First-principles data

PBEsol run on monoclinic Mg₅Ag₂Zn₅ [#6] finished: mean interatomic distance between silver and its 12 nearest neighbouring atoms = 2.844 angstrom
PBEsol run on V2CO [R-3m], (11-20) surface, 5.9 Å film finished: calculated VBM–CBM gap = 0.0 eV
HSE06@PBE run on kieserite-type MgH₂SeO₅ finished: calculated VBM–CBM gap = 5.4 eV
PBEsol run on monoclinic Pt₂Pd₂GeSi₃ [#6], Al_Ge defect, 1 in 4 finished: substitutional energy = -1.0 eV
PBE+D3(BJ) run on CdHgBr4 [C2/m], sheet, 2 layers finished: electron band mass = 0.37 m0
PET-OMat-S (machine-learned potential) run on MgSiN2 [R-3m], (10-10) surface, 4.1 Å film finished: surface energy per unit area = 2.3 J m-2
PBE run on monoclinic Ti₂GeSi₃ [#5], (100) face, 8.5 Å film finished: surface energy per unit area = 1.7 J m-2
LDA run on tetragonal PtNiSi₂ [#99], (110) face, 4.6 Å film finished: near-Fermi-level density of states (DOS, window half-width ≈ 0.2 eV) = 0.244 states/eV per atom